We ran DFT-r2SCAN on Co2BeSi (space group Fm-3m) and found that its elastic shear modulus is 137 GPa and its Young's modulus of elasticity is 346 GPa. When molybdenum diboride (space group #141) is calculated with DFT-r2SCAN, the total magnetic moment per atom is 0.0 μ_B/atom. We ran r2SCAN+rVV10 on KAsS₂ (space group #15) and found that its atomic volume is 28 A^3/atom. We ran DFT-r2SCAN on vanadium dioxyfluoride (space group #9) and found that its ε_inf is 4.90, its wavenumber of the lowest optical phonon at the Γ point is 83 cm⁻¹, its highest zone-centre phonon wavenumber with the longitudinal-optical (LO) correction is 1048 cm⁻¹ and its average polar-mode frequency ⟨ω⟩ is 197 cm⁻¹.